First-principles data

compound, symmetry, system, theory, energy difference ΔE with respect to the unstrained lattice [meV per atom], applied uniaxial stress (σ > 0 for tension) [GPa]
ordered Ge0.2Si0.8C, "Cm, no. 8", uniaxial strain ε = -1.5% along [010], GGA-PBE, 3.458, -6.750